Simulation summary

Crystal, Symmetry, System, Functional, Result
ScCu2AlO4, P-3m1, "neutral O vacancy (next to 1 Cu and 3 Sc), 32-atom cell", DFT (r2SCAN), calculated widest band gap in the vicinity of the Fermi level 1.311 eV; calculated energy of the lowest unoccupied state relative to the highest occupied state 1.311 eV
pyrite-type RhSe2, #205, "(001) facet, 12.2 Å thick film", rev-vdW-DF2, electron work function 5.0 eV